Calculations on one N2 molecule in amorphous SiO_x (x = 1.5) in a supercell of composition Si₄₄O₆₆ (at one cell's lowest site, centred 3.11 Å from the nearest atom of the undisturbed glass, closest contact N to O 3.08 Å, at rest) with r2SCAN+rVV10 (remark: the glass is a bond-switching model) yield a harmonic wavenumber of the guest with the glass held still (highest mode) of 2500 cm-1, a harmonic wavenumber of the guest with the glass held still (2nd highest mode) of 100 cm-1, a harmonic wavenumber of the guest with the glass held still (3rd highest mode) of 90 cm-1, a harmonic wavenumber of the guest with the glass held still (4th highest mode) of 70 cm-1, a harmonic wavenumber of the guest with the glass held still (5th highest mode) of 50 cm-1 and a harmonic wavenumber of the guest with the glass held still (6th highest mode) of 40 cm-1.

With r2SCAN+rVV10, we obtain for one He atom in SnO₂ with an amorphous structure (at one cell's bottleneck, in a ring of 4 Sn and 4 O atoms, centred 1.56 Å from the nearest atom of the undisturbed glass, closest contacts He to O 1.96 Å and He to O 1.98 Å, at the transition state) (remark: a learned potential made the glass) a harmonic wavenumber of the guest with the glass held still (highest mode) of 900 cm-1 and a harmonic wavenumber of the guest with the glass held still (2nd highest mode) of 580 cm-1.

Calculations on one Xe atom in H₁₂Si₁₀₈ model of a-Si:H with 10% H (at one cell's lowest site, centred 2.13 Å from the nearest atom of the undisturbed glass, closest contact Xe to H 2.62 Å, at rest) with r2SCAN+rVV10 (remark: a learned potential made the glass) yield a harmonic wavenumber of the guest with the glass held still (highest mode) of 110 cm-1, a harmonic wavenumber of the guest with the glass held still (2nd highest mode) of 70 cm-1 and a harmonic wavenumber of the guest with the glass held still (3rd highest mode) of 60 cm-1.

With r2SCAN+rVV10, we obtain for one Ne atom in hydrogenated amorphous silicon carbonitride (a-SiCN:H, 21 at.% H, Si₄₆N₃₂C₂₆H₂₈ cell) (at one cell's bottleneck, in a ring of 10 Si, 7 C and 3 N atoms, centred 1.83 Å from the nearest atom of the undisturbed glass, closest contact Ne to H 1.97 Å, at the transition state) (remark: the glass is a bond-switching model) a harmonic wavenumber of the guest with the glass held still (highest mode) of 230 cm-1 and a harmonic wavenumber of the guest with the glass held still (2nd highest mode) of 120 cm-1.

With r2SCAN+rVV10, we obtain for one H2 molecule in La₂Si₂O₇ with an amorphous structure (at one cell's lowest site, centred 2.55 Å from the nearest atom of the undisturbed glass, closest contact H to O 2.25 Å, at rest) (remark: a learned potential made the glass) a harmonic wavenumber of the guest with the glass held still (highest mode) of 4290 cm-1, a harmonic wavenumber of the guest with the glass held still (2nd highest mode) of 620 cm-1, a harmonic wavenumber of the guest with the glass held still (3rd highest mode) of 480 cm-1, a harmonic wavenumber of the guest with the glass held still (4th highest mode) of 420 cm-1, a harmonic wavenumber of the guest with the glass held still (5th highest mode) of 350 cm-1 and a harmonic wavenumber of the guest with the glass held still (6th highest mode) of 310 cm-1.

Calculations on one NH3 molecule in TiSi₂O₆ with an amorphous structure (at one cell's bottleneck, in a ring of 1 Ti, 7 Si and 8 O atoms, centred 1.71 Å from the nearest atom of the undisturbed glass, closest contact H to O 1.98 Å, at the transition state) with r2SCAN+rVV10 (remark: a learned potential made the glass; a lower path may be missing) yield a harmonic wavenumber of the guest with the glass held still (highest mode) of 3680 cm-1, a harmonic wavenumber of the guest with the glass held still (2nd highest mode) of 3620 cm-1, a harmonic wavenumber of the guest with the glass held still (3rd highest mode) of 3480 cm-1, a harmonic wavenumber of the guest with the glass held still (4th highest mode) of 1640 cm-1, a harmonic wavenumber of the guest with the glass held still (5th highest mode) of 1630 cm-1 and a harmonic wavenumber of the guest with the glass held still (6th highest mode) of 1120 cm-1.

Calculations on one Ne atom in HfAl₂O₅ with an amorphous structure (at one cell's lowest site, centred 2.37 Å from the nearest atom of the undisturbed glass, closest contact Ne to O 2.45 Å, at rest) with r2SCAN+rVV10 (remark: a learned potential made the glass) yield a harmonic wavenumber of the guest with the glass held still (highest mode) of 280 cm-1, a harmonic wavenumber of the guest with the glass held still (2nd highest mode) of 210 cm-1 and a harmonic wavenumber of the guest with the glass held still (3rd highest mode) of 140 cm-1.

Calculations on one triplet O2 molecule in borosilicate glass with an atomic ratio B:Si = 4:15 (modeled as Si₃₀B₈O₇₂) (at one cell's lowest site, centred 3.22 Å from the nearest atom of the undisturbed glass, closest contact O to B 3.16 Å, at rest) with r2SCAN+rVV10 (remark: the glass is a bond-switching model; the search can miss sites where the gas takes an electron or reacts) yield a harmonic wavenumber of the guest with the glass held still (highest mode) of 1630 cm-1, a harmonic wavenumber of the guest with the glass held still (2nd highest mode) of 70 cm-1, a harmonic wavenumber of the guest with the glass held still (3rd highest mode) of 60 cm-1, a harmonic wavenumber of the guest with the glass held still (4th highest mode) of 50 cm-1, a harmonic wavenumber of the guest with the glass held still (5th highest mode) of 40 cm-1 and a harmonic wavenumber of the guest with the glass held still (6th highest mode) of 40 cm-1.